First-principles data

Formula  Space group  Theory  Result
ZrMo3O8  #164  HSE  computed E_gap 1.64 eV
NiPd3Si4  P21/m  r²SCAN  rigidity modulus 70 GPa; Young's modulus 185 GPa
Zr3SiN  Cmcm  r²SCAN  mean atomic volume 16.6 Å³/atom
CsRb3Cd4Cl12  #6  r2SCAN+rVV10  density ρ 3.86 g/cm^3; formation energy ΔEcp relative to the most competing phases 5 meV/atom; crystal binding energy relative to isolated atoms 3.03 eV atom⁻¹